r²SCAN run on MgB₂F₈ (P4/nnc, tetragonal) finished: in-plane strain for the best match to the Ge(001) substrate without symmetry breaking = 1.6 %, minimum matching area on Ge(001) within 2% lattice mismatch = 32 Å², misfit strain for the best simple symmetry-preserving match to Ge(001) = 1.6 %, strain ε at the optimal simple lattice match with Ge(001) = 1.6 %